Ag2RhZr(100) (I4/mmm, No. 139), 5.7 Å thick
functional: hybrid DFT (HSE06)
N(E) within ~0.2 eV of E_F: 0.432 states/eV per atom

Nb4CrSi3 (I4/mcm)
functional: DFT (PBEsol)
lattice parameter along the a axis: 9.844 Å
cell length c: 4.884 Å
calculated density: 7.128 g/cm³
average nearest-neighbour interatomic distance: 2.533 Å
closest atom–atom distance: 2.442 Å